Calculated properties

Q: What does HSE06 ΔSCF on r2SCAN+rVV10 geometries give for a surface F atom (bonded to Hf; accepting an H bond from O; 1.6 Å below the adsorbate-free surface's top heavy atom) beside intact adsorbed iPrOH on amorphous HfO2 surface with F at an areal density of 6.7 atoms/nm² (adsorption density 0.84 nm⁻²) (remark: its lab check passed, but had no case like this; one small patch, and a learned potential made the glass; the surface is metastable, as it has a lower form; a bond of the surface opens)?
A: The F 1s core ionization energy (relative to the vacuum level of the surface with no adsorbate, calibrated using one experimental peak) is 690.76 eV.